DFT results

1. orthorhombic Pb4Sn2TaAsO13 (Pmn2_1, orthorhombic): DFT (r2SCAN) net spin moment 0.0 Bohr magnetons per atom
2. ThSi2-type YSi2: DFT (PBEsol) heat of formation -0.6 eV per atom
3. tetragonal Li4ScTi3O8 (P-4m2, tetragonal): DFT (r2SCAN) (remark: the magnetic order is undecided) highest magnetic moment on any atom 0.07 μB, J_s 0.01 T, abs((N_↑ − N_↓)/(N_↑ + N_↓)) at E_F 14 %, energy gain of the FM state over the most stable alternative spin configuration 0.0 meV per magnetic atom
4. rhombohedral TbDyTe2 (R-3m, rhombohedral): DFT (r2SCAN) mass per unit volume 8.22 g/cc, energy above the convex hull of competing phases 37 meV/atom, DOS at E_F 0.54 per eV per atom